First-principles data

Formula & Space group & System & Method & Remark & Result \\
\hline
Ba₃SrN₂FBr & Pm, No. 6 & - & DFT-PBEsol & doubtful & conduction-band effective mass 0.65 m0 \\
InGaS₂Se & Cmc2₁, No. 36 & 2D form, 3 layers & HSE06+D3 & - & cleavage energy Ecl 0.23 J/m² \\
BaTa₂O₆(112̄0) surface & P3̄1m, No. 162 & 10.7 Å film & AM05 & - & valence band maximum below the vacuum level 6.79 eV \\
Pd4Au3In2 & C2/m & neutral In vacancy, 36-atom cell, from the pure elements & DFT-PBEsol & doubtful & energy of formation 2.84 eV \\
Ba₃Hg₁₀In & C2/m, No. 12 & neutral Ba vacancy (18-fold site), 28-atom cell, from the pure elements & DFT-r2SCAN & - & energy of formation 2.54 eV \\
Sc₅Bi₃O₄S₈ & Imm2, No. 44 & - & SevenNet-l3i5+D3(BJ) (machine-learned potential) & - & highest phonon frequency at q = 0 for the cell used in the calculation 603.6 cm⁻¹ \\
BaSr₂RhO₅(010) surface & Immm, No. 71 & 5.9 Å film & DFT-HSE06 & - & valence band maximum below the vacuum level 4.14 eV \\
WCr & Pm-3m & (110) surface, 6.4 Å film & DFT (LDA) & - & DOS near EF (about ±0.2 eV) 1.158 states/eV per atom \\
ScZr₄Se₈ & R3̄m, No. 166 & neutral Se vacancy (4-fold site), 26-atom cell, from the pure elements & DFT-r2SCAN & - & energy of formation 4.02 eV \\
Mn₄Co₃Ni(100) surface & I4/mmm, No. 139 & 4.0 Å film & HSE12 & - & total magnetic moment per atom 2.90 μB/atom \\
Cs4HClBr2 & P2/m & Te substituting for Cl, 1 in 4 & WC & - & M_tot per cell 1 μ_B; maximum local spin moment 0.642 μ_B \\
IrB₃ & P6̄m2, No. 187 & neutral Ir vacancy, 72-atom cell, Ir-rich & DFT-HSE06 & doubtful: it includes the strain energy of another functional's geometry & energy of formation 0.34 eV \\
Sb2SSeTe & P1 & neutral S vacancy (site 1 of 3), 30-atom cell, from the pure elements & BEEF-vdW & doubtful: it includes the strain energy of another functional's geometry & energy of formation 1.35 eV \\
Pd₂Si & P31m, No. 157 & Ni at the Pd position (4-fold site), 1 in 18 & DFT-PBEsol & - & DOS near EF (about ±0.4 eV) 0.229 states/eV per atom \\
Zr4Ta2Si5 & C2/m & - & DFT-PBEsol & - & E_f -0.42 eV per atom \\
InBi & P4/nmm, No. 129 & S at the Bi position, 1 in 16 & TM & doubtful: it includes the strain energy of another functional's geometry & energy of substitution -0.50 eV \\